Calculated properties

Calculations on MnFeCo6 (Amm2) with r2SCAN+rVV10 yield a cell volume per atom of 11 Å3/atom.

With r2SCAN+rVV10, we obtain for Ag1 Sb4 Se7 (P-3m1) a cell volume per atom of 26 Å3/atom.

Calculations on Ca4 Hf1 N4 (P-1) (face: (0 1 -1), atoms: as cut) with a search for surface states (r2SCAN) yield a calculated total extent of surface states into the band gap of 0.60 eV, a calculated energy by which filled surface states extend into the bandgap of 0.18 eV and a calculated band gap narrowing due to unoccupied surface states of 0.42 eV.

With r2SCAN, against HSE06's band edges, we obtain for a cadmium-for-yttrium substitution ($\mathrm{Cd_{Y}}$) in yttrium fluoride (P-3c1) a donor ionization energy of 9.53 eV.